First-principles data

crystal; symmetry; system; method; result
HgCd2S2Se; P3m1; on the lattice of HgZn2S2Se; DFT (PBEsol); theoretical band gap 0.2 eV
Mg-Zr-Pd-In compound MgZrPdIn; F-43m, cubic; -; PET-OMat-S (machine-learned potential); formation energy -0.4 eV/atom
V₂MoCoIr₂Si₃; Amm2, orthorhombic; -; MACE-MPA-0 (machine-learned potential); formation energy -0.6 eV/atom
BaAsTe₂F; C2/m, monoclinic; -; optB88-vdW; volume 31 Å³/atom